Q: What does DFT (r2SCAN) give for cubic P7Pd20Pm3 (Fm-3m, #225)?
A: The enthalpy of formation is -0.6 eV per atom.

Task: estimate the r2SCAN+rVV10 result for the (1 0 2) face of triclinic AsCd2In6P9Sn2 (P1, #1).
Answer: specific surface energy 0.9 J/m2

Q: What does DFT (r2SCAN) give for the (1 1 2) face of tetragonal GeO4Ti (I-4, #82) (remark: perhaps lowered by a distortion)?
A: The specific surface energy is 0.9 J/m2.

Q: What does DFT (r2SCAN) give for the (1 1 0) face of monoclinic CsInTe3Zn (C2/c, #15)?
A: The specific surface energy is 0.3 J/m2.

Task: estimate the hybrid DFT (HSE06) result for orthorhombic O2W (Pmn21, #31).
Answer: enthalpy of formation -1.8 eV per atom
Experiment gives O2W (P21/c) a formation enthalpy of -570 kJ/mol (298 K).

Task: estimate the r2SCAN+U result for cubic F6In3Mo (Fm-3m, #225).
Answer: maximum magnetic moment on an individual atom 1.74 μB, saturation magnetic polarisation Js 0.00 T and energy of the lowest non-ferromagnetic order relative to the ferromagnetic state -1 meV per magnetic atom

Q: What does DFT (r2SCAN) give for TaWN (P4/nmm)?
A: The volume per atom is 12 Å^3/atom.

Q: What does r2SCAN+rVV10 give for monoclinic HNdO2 (P21, #4)?
A: The mass density is 5.92 g/cm3 and the ΔE vs. competing phases is -23 meV per atom.
Experiment gives HNdO2 (monoclinic, P21/m) a density of 5840 kg/m³, or 5.84 g/cm³.

Q: What does DFT (r2SCAN) give for the (0 0 1) face of monoclinic Cl4MgZn (P21/c, #14)?
A: The specific surface energy is 0.1 J/m2.

Task: estimate the DFT (r2SCAN) result for the (1 1 0) face of orthorhombic CrCs2Te2 (Ibam, #72).
Answer: work function Φ 1.8 eV

Task: estimate the DFT (r2SCAN) result for Ba4SrTiNb2O12 (R-3m).
Answer: volume per atom 15 Å^3/atom

Task: estimate the DFT (r2SCAN) result for the (3-1-21) face of rhombohedral Fe8Sn (R-3, #148).
Answer: specific surface energy 2.2 J/m2